First-principles data

compound & space group & system & functional & E_vac − EF [eV] \\
\hline
intermetallic Nb2W & I4/mmm, tetragonal & (001) surface, t_film = 9.7 Å & r2SCAN+SOC & 3.83 \\
intermetallic MnAu2Ag & I-4m2, tetragonal & (100) surface, t_film = 8.0 Å & TASK & 3.99 \\
ordered W0.5Mo0.5 & - & (100) slab, ~8 Å thick, outermost Mo replaced by Nb & DFT (r2SCAN) & 4.02 \\
intermetallic Zn2InAl2 & I4/mmm, tetragonal & (100) surface, t_film = 7.9 Å & DFT (LDA) & 4.57 \\
Nb4SiBi2 & I4/mcm, tetragonal & (101) surface, t_film = 11.1 Å & hybrid DFT (HSE06) & 3.93 \\
intermetallic Pd3Zn2Al2 & R-3m, rhombohedral & (10-11) surface, t_film = 10.8 Å & DFT (r2SCAN) & 4.05 \\
intermetallic TiNb10 & C2/m, monoclinic & (001) surface, t_film = 12.3 Å & r2SCAN+D3(BJ)-ATM & 3.68 \\
MgZrRh & Pnma & (001) surface, 12.2 Å film & r2SCAN+SOC & 3.45 \\